Y₄RuCo (I422), at the lattice parameters of Sc₄RuCo
functional: HSE03
min. optical phonon freq. at Γ (imag. as negative): 93.38 cm-1

vanadium dioxide (VO₂) (Fm-3m)
functional: PBEsol
E_form: -2.17 eV/atom
observed: V2O4 (P21/c): formation enthalpy = -342 kcal/mol, or -2.47 eV/atom (298 K)

ordered RuAl₀.₅Ga₀.₅ (P4/mmm)
functional: HSE06
bulk modulus: 229 GPa

Ba₂SrIn₂AsP₃ (Cm)
functional: PBEsol
GH: 23.56 GPa
VRH Young's modulus: 59.91 GPa
highest Gamma-point phonon wavenumber of the calculated cell: 290.4 cm-1
formation energy referenced to the C2/m phases of Ba₂SrIn₂As₄ and Ba₂SrIn₂P₄: 4.580 meV atom⁻¹
VRH Poisson's ratio: 0.271
longitudinal wave velocity of the polycrystalline aggregate: 3.845 km/s

Al₂BiSbTe₄ (P2/m), under an applied pressure of 1 GPa
functional: SCAN
computed electronic band gap: 0.00 eV

Al₄NPAs₂ (Amm2)
functional: r²SCAN
V/N: 18.6 Å^3/atom

RbFeO₃ (R-3m)
functional: PBEsol
bulk modulus: 64 GPa

NbNiSn (P6₃/mmc)
functional: HSE06
remark: doubtful: it includes the strain energy of another functional's geometry
E_form: -0.24 eV/atom